Computed values

Nb(110) slab, initially bare, with O surface coverage of 6.5 atoms per square nanometre, surface unit cell of 0.92 nm² by r²SCAN+rVV10 (remark: from a provisional projection) => back-bond strength as mean ICOHP before modification, Nb–Nb bonds that stay intact at surface Nb bonding to 2 added O -2.13 eV, mean ICOHP of remaining niobium–niobium back bonds after the modification at surface Nb attached to 2 added O -1.62 eV